First-principles data

| Compound | Case | Functional | Remark | Result |
|---|---|---|---|---|
| AlCl₃ on Si₀.₅Ge₀.₅(100) whose Si–Ge dimers carry OH on Si and H on Ge, alternating sides along the row | coverage 0.82 per nm², intact | rev-vdW-DF2//r2SCAN+rVV10 | not checked against measurements; one random arrangement of the alloy; counts from the monomer, though the vapour can be largely dimers | adsorption energy (negative if bound) -1.71 eV |
| wurtzite GaN with Sb on 4.17% of the cation sites | stress-free, one quasi-random Ga46Sb2N48 cell, single domain | PBEsol | not checked against measurements; functionals disagree widely | piezoelectric modulus e33 0.10 C m⁻² |
| amorphous InGaZnO4 of low density (5.24 g/cm³) | O atom (bonded to 1 In and 2 Zn; 3.09 Å from the defect) at an O vacancy holding one H (charge -1; as H on metal; the missing O was bonded to 2 Ga and 1 Zn; nearest metals Ga at 1.8 Å, Zn at 2.0 Å, Ga at 2.8 Å, Zn at 3.1 Å and Zn at 3.6 Å) | LAK on r2SCAN geometries | such values missed their lab check; a learned potential made the glass; it may ionize in a larger cell; metals trap two of the electrons, and in HSE06 such forms are almost never as stable as charge +1 | ¹⁷O quadrupolar coupling constant C_Q 3.52 MHz |
| interstitial hydrogen in amorphous indium gallium zinc oxide (In:Ga:Zn = 3:1:1) | charge -1, with H bonded to In at 1.89 Å, In at 1.99 Å, and 2.38 Å from the nearest O | r2SCAN | a learned potential made the glass; this method's wavenumbers just missed their lab check | ω_max of H (harmonic) 1293 cm-1; q_Bader(H) -0.43 e |
| polar orthorhombic (Pca21) ZrO2 with Zn on 3.12% of the cation sites and compensating vacancies on 1.56% of the O sites | (001) film at -2% biaxial strain, one quasi-random Zr31ZnO63 cell | r2SCAN+rVV10 | - | mean net Bader charge of Zn 1.37 e; mean net Bader charge of Zr 2.68 e; mean net Bader charge of O -1.34 e |
| a-InGaZnO (In:Ga:Zn = 1:1:2) | Zn atom (neighbours O at 2.00, 2.07, 2.09 and 2.15 Å; H at 1.66 Å; nearest metal Zn at 2.85 Å; 1.66 Å from the defect) at interstitial H (charge -1; as H on metal; nearest metals Zn at 1.7 Å, Zn at 1.7 Å, Ga at 2.5 Å, Zn at 3.0 Å and Ga at 3.2 Å) | r2SCAN | not checked against measurements; a learned potential made the glass; usually not the lowest form at this charge; without the cell's charged background, about 0.2 eV higher per unit of positive charge; with the core hole its sign may differ | initial-state Zn 1s core-level shift (CLS) from the mean Zn binding energy in the defect-free film 0.23 eV; defect-induced initial-state shift in the Zn 1s binding energy of the same atom -0.25 eV |
| reaction Mo((CH3)3CN)(N(CH3)2)* → Mo((CH3)3CN)* + N(CH3)2* on Si-terminated Mo5Si3(110) | - | optB88-vdW//rev-vdW-DF2 | the same calculation in rev-vdW-DF2 missed its lab check; a ligand is bound by another atom than usual; the barrier may be too low, as DFT didn't follow the whole path | Ea from the adsorbed reactant 0.87 eV |
| gas-phase reaction HfCl2(NH2)2 → HfCl(NH2)2 + Cl | - | r2SCAN-D4//PBE0-D3(BJ) | not checked against measurements | enthalpy of bond dissociation at 298 K 515.9 kJ mol⁻¹ |